Calculated properties

compound	symmetry	system	theory	result
Ru2ClBr5	Amm2	-0.5% uniaxial strain along [100]	PBE+D3(BJ)	longest Br bond length in the first coordination shell 2.499 Å; mean ε_trans 0.119 %
stannite Cu2HgGeS4	I-42m	+2.25% uniaxial strain along [110]	DFT (r2SCAN)	strain-induced change in total energy 2.603 meV/atom; uniaxial stress (tension positive) 1.910 GPa